Task: estimate the r²SCAN result for tetragonal Dy3ScS4 (P4/mmm).
Answer: density 6.79 g/cm³, energy above competing phases 24 meV/atom and states at Fermi level 0.47 per eV per atom

Task: estimate the r²SCAN result for LiY2CuSe4 (R3m).
Answer: density 5.05 g/cm³, energy above competing phases 13 meV/atom and cohesive energy 4.67 eV/atom